* IrNiCu in P3m1: WC near-Fermi-level density of states (DOS, window half-width ≈ 0.2 eV) 1.239 states/eV per atom, Fermi-surface average of vF 2.697 10⁵ m/s, degree of spin polarisation around EF -13.14 %, largest single-site spin moment (m_max) 0.436 μ_B
* FeB-type hafnium monosilicide, (100)-plane biaxial strain: +1.5%: HSE12s near-Fermi-level density of states (DOS, window half-width ≈ 0.2 eV) 0.184 states/eV per atom, strain energy per atom 7.071 meV per atom, average in-plane stress (σxx + σyy)/2 (tensile > 0) 4.322 GPa